Simulation summary

## p(2×2) asymmetric-dimer reconstruction of clean Si(100), surface Si atom (bonded to 3 Si, and to O of the adsorbate; 0.4 Å below the adsorbate-free surface's top heavy atom) beside intact adsorbed CO2, coverage 0.85 per nm²
r2SCAN ΔSCF on r2SCAN+rVV10 geometries results
Si 2p3/2 core ionization energy (relative to the vacuum level of the surface with no adsorbate, calibrated using one experimental peak): 104.72 eV
Si 2p3/2 binding energy shift relative to the substrate peak: 0.48 eV
initial-state term of ΔE_B(Si 2p3/2) relative to the substrate line: 0.26 eV
final-state term of ΔE_B(Si 2p3/2) relative to the substrate peak: 0.22 eV